Simulation summary

| formula | symmetry | case | theory | shear modulus [GPa] | Young's modulus [GPa] |
|---|---|---|---|---|---|
| hexagonal LuCdAl | P63mc, No. 186 | no spin | DFT (r2SCAN) | 55 | 132 |
| rhombohedral LiMo2S4F | R-3m, No. 166 | - | r2SCAN+rVV10 | 30 | 75 |
| Ce2RhIn8 | P4/mmm | - | DFT (r2SCAN) | 40.1 | 100 |
| trigonal YRh3In2 | P-3m1, No. 164 | - | DFT (r2SCAN) | 45 | 122 |